First-principles data

polar Pca2₁ Hf0.5Zr0.5O2 containing B on 6.25% of cation sites together with compensating O-site vacancies on 1.56% of O sites, stress-free, one quasi-random Hf15Zr15B2O63 cell, uniform polarization reversal with oxygen crossing the cation planes, through Pbcm; r2SCAN+rVV10 (remark: this method missed its lab check; real films switch at far lower fields); ideal coercive field from the steepest point of the switching energy profile, forward 32.7 MV/cm; homogeneous-switching coercive field from the path's steepest slope, backward 20.8 MV/cm
amorphous InGaZnO4 of low density (5.24 g/cm³), O atom (bonded to 1 In, 1 Ga and 1 Zn; 3.62 Å from the defect) at an O vacancy holding one H (charge +1; as H on metal; the missing O was bonded to 1 In and 2 Zn; nearest metals Zn at 1.8 Å, In at 2.2 Å, Zn at 2.9 Å, Ga at 3.1 Å and Ga at 3.2 Å); r2SCAN (remark: not checked against measurements; a learned potential made the glass; without the cell's charged background, about 0.2 eV higher per unit of positive charge; with the core hole its sign may differ); ΔEB(O 1s, initial state) with respect to the pristine-film O average -0.03 eV; initial-state chemical shift of the O 1s XPS binding energy from the same atom's defect-free value 0.10 eV
amorphous In-Ga oxide (In:Ga = 1:1), O atom (bonded to 2 In and 1 Ga; 3.68 Å from the defect) at an O vacancy holding two H (charge +2; as one H on metal and a hydroxyl; the missing O was bonded to 1 In and 2 Ga; nearest metals In at 2.0 Å, Ga at 2.2 Å, Ga at 2.2 Å, Ga at 3.2 Å and In at 3.3 Å); r2SCAN (remark: such values missed their lab check; a learned potential made the glass; the structure isn't a minimum in HSE06); ¹⁷O QCC (C_Q) 4.89 MHz; EFG tensor asymmetry 0.26
hydroxylated monoclinic ZrO2 (-111) facet with 4.5 μ-OH groups per nm², surface Zr atom (bonded to 6 O; 1.7 Å below the surface's top heavy atom; one of 3 alike); PBEsol ΔSCF on r2SCAN+rVV10 geometries (remark: its lab check passed, but had no case like this; its calibration, in a metal, may not carry over; less sure for a transition metal in a compound); vacuum-referenced Zr 3d5/2 core-level binding energy calibrated against one experimental peak 185.60 eV